First-principles data

When Ca4AsTe2Cl [I4/mmm] is calculated with GGA-PBEsol, the low-frequency dielectric constant is 19.